Computed values

When Cu_Al at the As core of the 90° Shockley partial dislocation in aluminum arsenide (F-43m, cubic) (Burgers vector 1/6⟨112⟩, line along ⟨110⟩, glide plane (111), core structure: glide set, with the double-period reconstruction, one defect per 16.1 Å of line) is calculated with r²SCAN (remark: not checked against measurements), the Fermi level above the bulk VBM at which the defect in the bulk changes between charge states +1 and 0 is 0.06 eV, the Fermi level above the bulk VBM at which the defect in the bulk changes between charge states 0 and -1 is 0.41 eV and the Fermi level above the bulk VBM at which the defect in the bulk changes between charge states -1 and -2 is 0.95 eV.
We ran r²SCAN on interstitial H at the P core of the 30° Shockley partial in GaP (F-43m) (Burgers vector 1/6⟨112⟩, line along ⟨110⟩, glide plane (111), core structure: glide set, with its core atoms paired along the line, one defect per 15.4 Å of line) (remark: not checked against measurements) and found that its Fermi level above the bulk VBM at which the defect in the bulk changes between charge states +1 and -1 is 1.03 eV.
When interstitial Be at the perfect screw dislocation in Si (Fd-3m) (Burgers vector 1/2⟨110⟩, line along ⟨110⟩, core structure: glide set, reconstructed with a double period, one defect per 15.4 Å of line) is calculated with r²SCAN (remark: not checked against measurements), the Fermi level above the bulk VBM at which the defect in the bulk changes between charge states +2 and +1 is 0.14 eV and the Fermi level above the bulk VBM at which the defect in the bulk changes between charge states +1 and 0 is 0.55 eV.
When Au_Ga at the As core of the 90° Shockley partial dislocation in gallium arsenide (F-43m, cubic) (Burgers vector 1/6⟨112⟩, line along ⟨110⟩, glide plane (111), core structure: glide set, with the double-period reconstruction, one defect per 16.0 Å of line) is calculated with HSE06 on r2SCAN geometries (remark: not checked against measurements; includes the potential of a charged line, which depends on the cell), the charge transition level ε(-1/-2) at the dislocation core, relative to the bulk VBM is 0.64 eV.